Task: estimate the r2SCAN result for orthorhombic SrAl$_2$SiO$_3$N$_2$ in P2$_1$2$_1$2$_1$, No. 19.
Answer: dominant Raman mode frequency 261 cm-1, percentage of the total Raman spectral area in the strongest line 20, scattering efficiency of the strongest Raman line 18 ×10⁻⁹ per cm per sr, differential Raman cross section per unit volume summed over all lines 89 ×10⁻⁹ per cm per sr and average high-frequency dielectric constant ε$_∞$ 3.28

Task: estimate the HSE06 + spin-orbit coupling result for electrons in Na2Sb2(C2O4)F6 in C2/c (remark: The electrons are so heavy that they may hop rather than move in bands, which the calculation assumes).
Answer: Seebeck coefficient at 300 K and a carrier concentration of 1e+18 cm⁻³ -716 μV K⁻¹, Seebeck coefficient at 300 K and a carrier concentration of 1e+19 cm⁻³ -518 μV K⁻¹, Seebeck coefficient at 300 K and a carrier concentration of 1e+20 cm⁻³ -320 μV K⁻¹ and Seebeck coefficient at 300 K and a carrier concentration of 1e+21 cm⁻³ -132 μV K⁻¹

Q: What does HSE06 give for sodalite-type strontium sulfoaluminate in I-43m, No. 217?
A: The electronic part of the relative permittivity (ε$_{el}$) is 2.38, the refr. index is 1.54, the linear birefringence is 0.000, the below-gap reflectance is 0.046 and the electronic polarizability α$_e$ is 32.2 Å³ per formula unit.

Task: estimate the r2SCAN+rVV10 result for monoclinic CdSnSbAs in Cc, No. 9 (at T = 300 K).
Answer: lattice thermal conductivity κ$_L$ in the a direction 5.0 W/m·K, κ$_{ph}$ ∥ b 4.6 W/m·K and κ$_L$ along c 5.1 W/m·K

Q: What does r2SCAN and r2SCAN+rVV10 give for monoclinic CaHAsO$_4$·2H$_2$O in Cc, No. 9?
A: The static dielectric constant ε$_0$ is 6.5.

Task: estimate the r2SCAN+U result for monoclinic SrLaMnSbO$_6$ in Pc, No. 7 (remark: without LO-TO splitting).
Answer: highest phonon wavenumber at q = 0 (without LO–TO splitting) 663 cm-1

Q: What does r2SCAN give for Gd3NbO7 in Pnma (at 300 K)?
A: The lattice thermal conductivity κ$_L$ in the a direction is 2.6 W/m·K, the κ$_{ph}$ ∥ b is 2.2 W/m·K and the κ$_L$ along c is 1.7 W/m·K.

Q: What does r2SCAN+U and HSE06 give for rhombohedral Ca$_3$NiMnO$_6$ in R-3c, No. 167?
A: The static dielectric constant ε$_0$ is 14.7.

Task: estimate the r2SCAN + spin-orbit coupling result for electron transport in orthorhombic lead zirconate in Pnma, No. 62.
Answer: Seebeck coefficient at 300 K and a carrier concentration of 1e+18 cm⁻³ -395 μV K⁻¹, Seebeck coefficient at 300 K and a carrier concentration of 1e+19 cm⁻³ -206 μV K⁻¹, Seebeck coefficient at 300 K and a carrier concentration of 1e+20 cm⁻³ -74 μV K⁻¹ and Seebeck coefficient at 300 K and a carrier concentration of 1e+21 cm⁻³ -38 μV K⁻¹

Q: What does r2SCAN + spin-orbit coupling give for holes in YbI2 in P-3m1 (remark: The undoped crystal's own electrons and holes change the coefficient by 10 μV/K or more up to 10¹⁹ per cm³ at 300 K, up to 10²¹ at 600 K and up to 10²¹ at 900 K, and the second set's often at heavier doping and lower temperature too. Those values, of which some even have their sign reversed, hang on the gap, and on giving electrons and holes the same relaxation time. r2SCAN usually makes a gap too narrow. HSE06 gives these bands a gap of 2.43 eV; The holes are so heavy that they may hop rather than move in bands, which the calculation assumes)?
A: The Seebeck coefficient at 900 K and a carrier concentration of 1e+18 cm⁻³ is -243 μV K⁻¹, the Seebeck coefficient at 900 K and a carrier concentration of 1e+19 cm⁻³ is -245 μV K⁻¹, the Seebeck coefficient at 900 K and a carrier concentration of 1e+20 cm⁻³ is -257 μV K⁻¹ and the Seebeck coefficient at 900 K and a carrier concentration of 1e+21 cm⁻³ is -333 μV K⁻¹.

Q: What does r2SCAN give for Ti2FeNiSb2 in R3m (remark: signs depend on the cell's orientation)?
A: The piezoelectric polarisation per unit strain, e$_{15}$ is 0.68 C/m2, the piezoelectric polarisation per unit strain, e$_{22}$ is 1.26 C/m2, the piezoelectric polarisation per unit strain, e$_{31}$ is 0.80 C/m2 and the piezoelectric polarisation per unit strain, e$_{33}$ is -1.05 C/m2.

Task: estimate the r2SCAN+U result for monoclinic MgFeCr$_4$O$_8$ in Cm, No. 8 (at T = 600 K).
Answer: phonon frequency below which 50% of the heat is carried for a grain size of 100 nm 94 cm-1 and phonon frequency below which 90% of the heat is carried for a grain size of 100 nm 325 cm-1

Q: What does r2SCAN+U and HSE06 give for triclinic Bi$_2$MnInO$_6$ in P1, No. 1?
A: The electronic part of the relative permittivity (ε$_{el}$) is 5.43, the lattice contribution to the static dielectric constant is 30.9, the refr. index is 2.33, the linear birefringence is 0.184, the below-gap reflectance is 0.160 and the electronic polarizability α$_e$ is 19.4 Å³ per formula unit.

Q: What does r2SCAN give for cubic RhSbTe in P2$_1$3, No. 198?
A: The static dielectric constant ε$_0$ is 29.5.

Task: estimate the r2SCAN result for orthorhombic PtSiSb in Pbca, No. 61 (at T = 300 K).
Answer: cubic anharmonic force as a percentage of the harmonic force at classical thermal displacements 15, percentage share of four-phonon interactions in the scattering of heat-conducting phonons 3 and percentage contribution of tunneling to thermal conductivity 1

Q: What does HSE06 + spin-orbit coupling give for electron transport in triclinic RbAu(SO$_4$)$_2$ in P-1, No. 2 (remark: The electrons are so heavy that they may hop rather than move in bands, which the calculation assumes)?
A: The Seebeck coefficient at 600 K and a carrier concentration of 1e+18 cm⁻³ is -811 μV K⁻¹, the Seebeck coefficient at 600 K and a carrier concentration of 1e+19 cm⁻³ is -613 μV K⁻¹, the Seebeck coefficient at 600 K and a carrier concentration of 1e+20 cm⁻³ is -414 μV K⁻¹ and the Seebeck coefficient at 600 K and a carrier concentration of 1e+21 cm⁻³ is -210 μV K⁻¹.

Q: What does r2SCAN + spin-orbit coupling give for valence-band holes in orthorhombic BaGa$_2$O$_3$S in Imm2, No. 44 (remark: The holes are so heavy that they may hop rather than move in bands, which the calculation assumes)?
A: The Seebeck coefficient at 900 K and a carrier concentration of 1e+18 cm⁻³ is 815 μV K⁻¹, the Seebeck coefficient at 900 K and a carrier concentration of 1e+19 cm⁻³ is 617 μV K⁻¹, the Seebeck coefficient at 900 K and a carrier concentration of 1e+20 cm⁻³ is 418 μV K⁻¹ and the Seebeck coefficient at 900 K and a carrier concentration of 1e+21 cm⁻³ is 222 μV K⁻¹.

Task: estimate the r2SCAN result for rhombohedral ZnIn$_2$TiO$_6$ in R3, No. 146 (remark: without LO-TO splitting).
Answer: highest phonon wavenumber at q = 0 (without LO–TO splitting) 680 cm-1

Q: What does r2SCAN + spin-orbit coupling give for wurtzite GeSi in P63mc (remark: The undoped crystal's own electrons and holes change the coefficient by 10 μV/K or more up to 10¹⁸ per cm³ at 600 K and up to 10¹⁹ at 900 K, and the second set's often at heavier doping and lower temperature too. Those values, of which some even have their sign reversed, hang on the gap, and on giving electrons and holes the same relaxation time. r2SCAN usually makes a gap too narrow. HSE06 gives these bands a gap of 0.91 eV)?
A: The intrinsic conductivity normalised by the relaxation time τ at 300 K is 2.5e-05 ×10¹⁸ per Ω m s, the intrinsic conductivity normalised by the relaxation time τ at 600 K is 0.029 ×10¹⁸ per Ω m s and the intrinsic conductivity normalised by the relaxation time τ at 900 K is 0.40 ×10¹⁸ per Ω m s.

Q: What does r2SCAN+rVV10 give for rhombohedral CsYbS$_2$ in R-3m, No. 166?
A: The formation energy is -1.94 eV per atom.

Task: estimate the HSE06 result for the La 3d5/2 level in tetragonal LaPd$_2$Si$_2$ in I4/mmm, No. 139.
Answer: core-electron binding energy (CEBE) measured from the Fermi level 827.46 eV

Q: What does r2SCAN + spin-orbit coupling give for valence-band holes in monoclinic magnesium metavanadate in C2/c, No. 15?
A: The (S²σ/τ)_max at T = 300 K is 10 ×10¹⁰ W/(m K² s), the (S²σ/τ)_max at T = 600 K is 16 ×10¹⁰ W/(m K² s) and the (S²σ/τ)_max at T = 900 K is 19 ×10¹⁰ W/(m K² s).

Q: What does r2SCAN give for monoclinic Ba$_2$(TeO$_2$)(TeO$_3$) in Pm, No. 6 (remark: signs depend on the cell's orientation)?
A: The electronic term of the EO tensor element r$_{23}$ is -0.55 pm/V, the electronic term of the EO tensor element r$_{42}$ is -0.61 pm/V, the electronic term of the EO tensor element r$_{13}$ is 0.26 pm/V, the electronic term of the EO tensor element r$_{53}$ is 0.08 pm/V, the electronic term of the EO tensor element r$_{33}$ is 0.37 pm/V and the electronic term of the EO tensor element r$_{62}$ is 0.13 pm/V.

Task: estimate the r2SCAN result for orthorhombic DyPtGa in Pnma, No. 62.
Answer: ρ(300 K) 35.0 micro-ohm cm

Task: estimate the r2SCAN and r2SCAN+rVV10 result for monoclinic BiGaAl$_2$Se$_6$ in C2/c, No. 15.
Answer: static dielectric constant ε$_0$ 12.8

Q: What does r2SCAN+U give for cubic Rb$_2$NaCrF$_6$ in Fm-3m, No. 225?
A: The mean on-site force constant Φ$_{ii}$ of Rb is 45 N/m, the mean on-site force constant Φ$_{ii}$ of Na is 64 N/m, the mean on-site force constant Φ$_{ii}$ of Cr is 464 N/m and the mean on-site force constant Φ$_{ii}$ of F is 108 N/m.

Q: What does r2SCAN give for LaYTeO6 in P-31c (remark: without LO-TO splitting)?
A: The highest phonon wavenumber at q = 0 (without LO–TO splitting) is 695 cm-1.

Task: estimate the r2SCAN result for trigonal SrAlSiH in P3m1, No. 156 (at T = 600 K).
Answer: lattice thermal conductivity along the a axis within a single 100 nm grain 4.0 W/m·K, b-axis lattice thermal conductivity of a single 100 nm grain 4.0 W/m·K and c-axis lattice thermal conductivity of a single 100 nm grain 2.1 W/m·K

Task: estimate the r2SCAN + spin-orbit coupling result for electron transport in tetragonal AgAlGeSe$_4$ in I-4, No. 82.
Answer: Seebeck coefficient at 600 K and a carrier concentration of 1e+18 cm⁻³ -561 μV K⁻¹, Seebeck coefficient at 600 K and a carrier concentration of 1e+19 cm⁻³ -365 μV K⁻¹, Seebeck coefficient at 600 K and a carrier concentration of 1e+20 cm⁻³ -189 μV K⁻¹ and Seebeck coefficient at 600 K and a carrier concentration of 1e+21 cm⁻³ -87 μV K⁻¹

Task: estimate the HSE06 result for the Si 2p3/2 level in δ-gadolinium pyrosilicate in Pnma, No. 62.
Answer: E$_B$ measured from E$_{VBM}$ 98.24 eV

Task: estimate the r2SCAN result for tetragonal KLiS in P4/nmm, No. 129 (at T = 600 K).
Answer: lattice thermal conductivity κ$_L$ in the a direction 1.9 W/m·K, κ$_{ph}$ ∥ b 1.9 W/m·K and κ$_L$ along c 1.1 W/m·K

Q: What does r2SCAN + spin-orbit coupling give for valence-band holes in orthorhombic thallium fluoride in Pbcm, No. 57?
A: The Seebeck coefficient at 600 K and a carrier concentration of 1e+18 cm⁻³ is 831 μV K⁻¹, the Seebeck coefficient at 600 K and a carrier concentration of 1e+19 cm⁻³ is 632 μV K⁻¹, the Seebeck coefficient at 600 K and a carrier concentration of 1e+20 cm⁻³ is 435 μV K⁻¹ and the Seebeck coefficient at 600 K and a carrier concentration of 1e+21 cm⁻³ is 242 μV K⁻¹.